Simulation summary

## CuPd₂Pt (010) in #63, 7.7 Å film
DFT-PBEsol results
surface energy per unit area: 1.93 J/m²

## Br₂I₂OW in #12, S(Br) defect, 10% S
rVV10 results
electronic density of states near the Fermi level (within about 0.4 eV): 0.359 states/eV per atom